DFT results

[HSE06] trigonal Ge4SiC (space group #156), -3% (0001) biaxial strain: calculated Eg = 0.0 eV
[PBEsol] orthorhombic ordered Mg0.4Cd0.6Se0.2S0.2Te0.6 (space group #20): calculated Eg = 1.2 eV